Computed values

## Cu2BSe3 (space group Cmc21), (100) surface, 11.0 Å film
r²SCAN results
density of states within about 0.2 eV of the Fermi level: 0.606 states/eV per atom

## (10-10) Mg₃Ir₂PtIn₃ surface (space group P-62m), d_slab = 13.2 Å
r²SCAN results
density of states within about 0.2 eV of the Fermi level: 0.382 states/eV per atom

## (100) Nb₆NiCu surface (space group I4/mmm), d_slab = 4.6 Å
GGA-PBEsol results
remark: doubtful
density of states within about 0.2 eV of the Fermi level: 1.021 states/eV per atom

## (010) Ge₅Si₃C₂ surface (space group Imm2), d_slab = 5.4 Å
r2SCAN+SOC results
density of states within about 0.2 eV of the Fermi level: 0.241 states/eV per atom

## ZrNi₂Si₂ (space group P4/nmm)
HSE results
density of states within about 0.2 eV of the Fermi level: 0.265 states/eV per atom

## PtCu₃ (space group P6₃/mmc)
HSE results
density of states within about 0.2 eV of the Fermi level: 0.240 states/eV per atom

## Ti2RuNi2Al5 (space group P4/mmm), (101) surface, 8.6 Å film
HSE results
density of states within about 0.2 eV of the Fermi level: 0.487 states/eV per atom

## LaIr2In2 (space group I4/mmm), (100) surface, 8.6 Å film
HSEsol+SOC results
density of states within about 0.2 eV of the Fermi level: 0.453 states/eV per atom

## (100) Y₂Rh₂Zn surface (space group C2/c), d_slab = 4.8 Å
HSE results
density of states within about 0.2 eV of the Fermi level: 0.538 states/eV per atom

## (010) Ta₅Sn surface (space group Cmmm), d_slab = 13.7 Å
r²SCAN results
density of states within about 0.2 eV of the Fermi level: 0.861 states/eV per atom

## Ir₄Co (space group I4/m)
PBEsol+SOC results
density of states within about 0.2 eV of the Fermi level: 1.115 states/eV per atom
largest spin moment on one atom: 1.020 μB
largest orbital moment on one atom, in size: 0.049 μB

## (100) Pt₅Ag surface (space group Cmmm), d_slab = 7.9 Å
HSE results
density of states within about 0.2 eV of the Fermi level: 0.816 states/eV per atom

## (001) Mg₅Rh₄Ga₂ surface (space group P-1), d_slab = 22.4 Å
r2SCAN+D3(BJ)-ATM+SOC results
density of states within about 0.2 eV of the Fermi level: 0.315 states/eV per atom

## (101) Zr₅Ga₃ surface (space group I4/mcm), d_slab = 11.9 Å
N12 results
density of states within about 0.2 eV of the Fermi level: 1.238 states/eV per atom

## Pt2AuZn7 (space group P3m1), (11-20) surface, 4.3 Å film
r2SCAN+D3(BJ)-ATM+SOC results
remark: doubtful
density of states within about 0.2 eV of the Fermi level: 0.338 states/eV per atom

## (11-20) Ni₂AgAl₃ surface (space group P3m1), d_slab = 4.2 Å
r²SCAN results
remark: doubtful
density of states within about 0.2 eV of the Fermi level: 0.820 states/eV per atom